Si(100)-(2×1), with one OH and one H on each dimer, and every OH on the same side of the row, reaction O-H* + MoO2Cl2 → O-MoOCl2(OH)*, 1.18 nm² cell by optB88-vdW//r2SCAN+rVV10 (remark: not checked against measurements) -> reaction energy from the separated reactants to the adsorbed products -0.95 eV
SiI₂N(CH₃)₂(ads) → SiIN(CH₃)₂(ads) + I(ads) on Si-terminated tetragonal MoSi₂(112) by RPBE//rev-vdW-DF2 (remark: not checked against measurements) -> reaction energy at infinite separation of the adsorbed species -0.51 eV
(101)-oriented SiO₂ in the alpha-cristobalite phase with 4.9 surface F atoms per nm², etch step (*O)SiF3 + HF(g) + HF(g) → *OH + HF(g) + SiF4(g) (HF breaking the last Si-O back bond, with a second HF as the proton's relay; once the site has reacted with 2 HF), A_cell = 1.63 nm² by HSE06-D3(BJ)//r2SCAN+rVV10 with a ωB97M-V cluster correction (remark: not checked against measurements) -> ΔE_rxn with reactants and products at infinite separation -0.04 eV, energy of the adsorbed products relative to the separated reactants -0.68 eV, ΔE for desorbing both volatile reaction products 0.64 eV
hydrogen transfer from adsorbed C₂H₅ to the N-terminated ε-TaN(101̄1) surface to form adsorbed C₂H₄ by RPBE//rev-vdW-DF2 (remark: not checked against measurements) -> reaction energy at infinite separation of the adsorbed species -0.72 eV